compound & symmetry & case & functional & average electron effective mass [mₑ] \\
\hline
GaAlBP3 & C2221 & +1.5% shear strain between [010] and [001] & PBE & 0.35 \\